DFT results

Calculations on the reaction N-H* + N-AlCl2* → (N)2AlCl* + HCl (later ligand exchange; following N-H* + AlCl3 → N-AlCl2* + HCl; the grafted Al is bonded to one N and two NH2 of the surface) on AlN(10-10) with full NH2 coverage of the surface Al sites and full H coverage of the surface N sites (one per site) (0.93 nm² surface cell) with rev-vdW-DF2//r²SCAN+rVV10 (remark: not checked against measurements; may be largely strain; other bonds change too) yield a ΔE to the non-interacting products (reaction energy) of 2.89 eV, a reaction energy to the adsorbed products, before desorption of 1.42 eV and a product desorption energy of 1.47 eV.